Computed values

crystal & system & theory & remark & qB(reacting O, TS) [e] & qB(reacting H, TS) [e] & qB(reacting Zn, TS) [e] & qB(reacting C, TS) [e] \\
\hline
non-crystalline HfO2 with 6.7 surface OH per nm² & reaction O-H* + ZnEt2 → O-ZnEt* + C2H6 (first ligand exchange), 1.19 nm² cell & r2SCAN+rVV10 & one patch of a glass that a learned potential made & -1.32 & 0.46 & 0.97 & -0.38 \\